DFT results

1. AgC6F5 (Cmcm): LDA reciprocal of the direction-averaged inverse hole effective mass 1.043 m_0
2. monoclinic C3BrN (P2_1/m), P = 2 GPa: rev-vdW-DF2 (remark: doubtful) reciprocal of the direction-averaged inverse hole effective mass 1.138 m_0